First-principles data

compound; symmetry; theory; average distance between Se and its 3 nearest neighbours [Å]
MgZnGeSeS3; P1; DFT-PBEsol; 2.468